First-principles data

Crystal; Symmetry; Functional; Electrons per atom (filled shells, N 2p); Band centre from the valence band top (filled shells, N 2p) [eV]; Electrons per atom (filled shells, H 1s); Band centre from the valence band top (filled shells, H 1s) [eV]; Electrons per atom (filled shells, Cl 3p); Band centre from the valence band top (filled shells, Cl 3p) [eV]
orthorhombic MgN2H6Cl2; Imma; r2SCAN+rVV10; 4.4; -4.34; 0.5; -5.74; 5.8; -1.18